DFT results

HfO2 (Pca21), F on O's site next to interstitial H / HSE / metastable (+/2+) double donor level above the valence band 5.45 eV / metastable (+/2+) double donor level below the conduction band 0.63 eV / metastable (0/+) donor level above the valence band 2.18 eV / metastable (0/+) donor level below the conduction band 3.90 eV / metastable (−/0) acceptor level above the valence band 5.63 eV / metastable (−/0) acceptor level below the conduction band 0.45 eV
sinoite (disilicon dinitride oxide), fluorine–hydrogen complex (F_O–H_i) / r²SCAN (remark: the host may rearrange around F_O–H_i(0)) / metastable (0/+) donor level above the valence band 0.17 eV / metastable (−/0) acceptor level above the valence band 5.22 eV
InGaZnO4 (indium gallium zinc oxide) (P2/m), aluminum–vacancy complex (Al_Zn–V_Ga), an ordered alloy / HSE (remark: Al_Zn–v_Ga can rearrange into a lower defect) / metastable (−/0) acceptor level above the valence band 1.25 eV / metastable (−/0) acceptor level below the conduction band 1.73 eV
ordered Hf0.5Zr0.5O2 (Pc), strontium–vacancy complex (Sr_Hf–V_O), an ordered alloy / HSE (remark: the host may rearrange around Sr_Hf–v_O(+2)) / metastable (+/2+) double donor level above the valence band 1.01 eV / metastable (+/2+) double donor level below the conduction band 4.57 eV
ZnTe (zinc telluride), nitrogen–nitrogen complex (N_Te–N_Te) / HSE (remark: a lower state of N_Te–N_Te(-1) may be missing) / metastable (2−/−) double acceptor level above the valence band 0.54 eV / metastable (2−/−) double acceptor level below the conduction band 1.70 eV
hexagonal lanthanum(III) oxide, nitrogen–silicon complex (N_O–Si_La) / r²SCAN (remark: N_O–Si_La(+5) may not be converged) / metastable (4+/5+) transition level above the valence band 1.04 eV
alpha-stannous oxide, nitrogen–vacancy complex (N_O–V_O) / r²SCAN / metastable (0/+) donor level above the valence band 0.34 eV / metastable (−/0) acceptor level above the valence band 0.24 eV
GaP (gallium(III) phosphide), nitrogen–sulfur complex (N_P–S_P) / HSE / metastable (0/+) donor level above the valence band 1.97 eV / metastable (0/+) donor level below the conduction band 0.27 eV
rutile stannic oxide (P42/mnm), nitrogen–vacancy complex (N_O–V_O) / HSE / metastable (4+/5+) transition level above the valence band 0.04 eV / metastable (4+/5+) transition level below the conduction band 2.80 eV / metastable (3+/4+) transition level above the valence band 0.53 eV / metastable (3+/4+) transition level below the conduction band 2.31 eV
bixbyite In2O3 (Ia-3), C on O's site next to Ge on In's site / HSE (remark: the host may rearrange around C_O–Ge_In(+7); C_O–Ge_In(+7) may not be converged) / metastable (6+/7+) transition level above the valence band 1.22 eV / metastable (6+/7+) transition level below the conduction band 1.38 eV
MgO (magnesia), hydrogen at an interstitial site (H_i) / r²SCAN / metastable (0/+) donor level above the valence band 4.54 eV / metastable (−/0) acceptor level above the valence band 3.51 eV
baddeleyite (zirconium oxide), carbon–titanium complex (C_O–Ti_Zr) / HSE (remark: the host may rearrange around C_O–Ti_Zr(+6); C_O–Ti_Zr(+6) may not be converged) / metastable (5+/6+) transition level above the valence band 2.77 eV / metastable (5+/6+) transition level below the conduction band 2.43 eV
GaN (gallium(III) nitride), aluminum–hydrogen complex (Al_Ga–H_i) / HSE / metastable (−/0) acceptor level above the valence band 1.90 eV / metastable (−/0) acceptor level below the conduction band 1.30 eV
AlN (aluminium nitride), oxygen–nitrogen complex (O_N–N_i) / HSE / metastable (−/0) acceptor level above the valence band 3.96 eV / metastable (−/0) acceptor level below the conduction band 1.64 eV
CuAu-I ordered InGaAs2 (P-4m2), Si on Ga's site next to interstitial H, an ordered alloy / r²SCAN (remark: Si_Ga–H_i(+2) can rearrange into a lower defect) / metastable (+/2+) double donor level above the valence band 0.35 eV
β-trisilicon tetranitride, substitutional oxygen impurity at the nitrogen site (O_N) / HSE (remark: the host may rearrange around O_N(-3); some electrons of O_N(-3) may be the host's own) / metastable (3−/2−) triple acceptor level above the valence band 4.42 eV / metastable (3−/2−) triple acceptor level below the conduction band 1.36 eV
low quartz (silicon dioxide), hafnium–potassium complex (Hf_Si–K_i) / HSE (remark: the host may rearrange around Hf_Si–K_i(0); the host may rearrange around Hf_Si–K_i(-1)) / metastable (−/0) acceptor level above the valence band 5.92 eV / metastable (−/0) acceptor level below the conduction band 1.86 eV
4H-carborundum, oxygen–vacancy complex (O_C–V_C) / r²SCAN / metastable (3+/4+) transition level above the valence band -0.17 eV / metastable (2+/3+) triple donor level above the valence band -0.07 eV
rutile germanium oxide, fluorine–nitrogen complex (F_O–N_O) / HSE (remark: F_O–N_O(+4) may not be converged) / metastable (4+/5+) transition level above the valence band 0.02 eV / metastable (4+/5+) transition level below the conduction band 3.72 eV / metastable (3+/4+) transition level above the valence band 0.52 eV / metastable (3+/4+) transition level below the conduction band 3.22 eV
GaAs (gallium(III) arsenide), oxygen–selenium complex (O_As–Se_As) / HSE (remark: the host may rearrange around O_As–Se_As(0)) / metastable (0/+) donor level above the valence band 0.14 eV / metastable (0/+) donor level below the conduction band 1.21 eV
ZrSiO4 (zirconium orthosilicate) (I41/amd), substitutional nitrogen impurity at the oxygen site (N_O) / r²SCAN (remark: the host may rearrange around N_O(+4)) / metastable (3+/4+) transition level above the valence band 0.41 eV
α-aluminium oxide, carbon–vacancy complex (C_Al–V_O) / r²SCAN (remark: C_Al–v_O can rearrange into a lower defect) / metastable (+/2+) double donor level above the valence band 1.78 eV / metastable (0/+) donor level above the valence band 3.79 eV
zinc-blende InP (F-43m), S on P's site next to interstitial H / r²SCAN / metastable (+/2+) double donor level above the valence band 0.88 eV / metastable (0/+) donor level above the valence band 0.20 eV
monoclinic gallia, carbon–iron complex (C_O–Fe_Ga) / HSE (remark: the host may rearrange around C_O–Fe_Ga(+5); C_O–Fe_Ga(+5) may not be converged) / metastable (4+/5+) transition level above the valence band 2.66 eV / metastable (4+/5+) transition level below the conduction band 1.53 eV